DFT results

| Crystal | Symmetry | Functional | Work function [eV] |
|---|---|---|---|
| Ac₃GeS₂(10-1) surface | C2/c | r²SCAN | 2.48 |